First-principles data

compound & symmetry & system & method & mean electron mass [electron masses] \\
\hline
Ca1 O6 Sr1 Zr2 & P4/mmm & - & LDA & 0.48 \\
ordered WS1.25Se0.75 & P3m1 & (0001)-plane biaxial strain: -3%, cell clamped out of plane & GFN1-xTB (tight binding) & 0.70 \\